Computed values

Within r²SCAN+D3(BJ), Ga6PAs5 [Cm] (-2.25% biaxial strain in the (001) plane, other dimensions held) is found to have a hole mass (harmonic mean over directions) of 0.147 m_e.

Within r²SCAN, Ta₂O₅ [Cmmm] (-0.5% biaxial strain in the (100) plane) is found to have a hole mass (harmonic mean over directions) of 2.095 m_e, an energy relative to the unstrained cell of 1.254 meV/atom and a mean in-plane stress, positive in tension of -2.636 GPa.

Within GGA-PBE, GeZr2O6 [C2] (remark: doubtful) is found to have a hole mass (harmonic mean over directions) of 3.556 m_e.

ordered Sc₀.₅Al₀.₅N [P3m1] (-3.6% uniaxial strain along [11-20]) was studied in GLLB-SC, where its hole mass (harmonic mean over directions) equals 4.235 m_e.

Within BLYP, RbLiGe₂Cl₆ [P4/mmm] (at 3 GPa) is found to have a hole mass (harmonic mean over directions) of 0.053 m_e.

Within r²SCAN+rVV10, Lu₂F₃Cl₃ [P6̄m2] (remark: doubtful) is found to have a hole mass (harmonic mean over directions) of 1.062 m_e.

Measurements on unstrained SiC (phase not stated) find a hole mass of 1 m_e. Within GGA-PBE, 2H-SiC [P63mc] (+1.5% biaxial strain in the (0001) plane, other dimensions held) is found to have a hole mass (harmonic mean over directions) of 0.589 m_e, an energy relative to the unstrained cell of 8.392 meV/atom and a mean in-plane stress, positive in tension of 8.290 GPa.

Within GGA-PBE, ordered Zr₀.₅Hf₀.₅O₂ [P4̄m2] (at 12 GPa) is found to have a hole mass (harmonic mean over directions) of 1.136 m_e.

beta-Ge3N4 [P63/m] (+3% biaxial strain in the (0001) plane, other dimensions held) was studied in PW91 (remark: doubtful), where its hole mass (harmonic mean over directions) equals 3.219 m_e.

GaAlAs2 [P3m1] was studied in GGA-PBEsol, where its hole mass (harmonic mean over directions) equals 0.151 m_e.

ScGaO₃ [R3̄] (on the lattice of InGaO3) was studied in LDA, where its hole mass (harmonic mean over directions) equals 1.622 m_e.

SrAl2HfO6 [I-42m] (on the lattice of BaAl2HfO6) was studied in r²SCAN, where its hole mass (harmonic mean over directions) equals 1.046 m_e.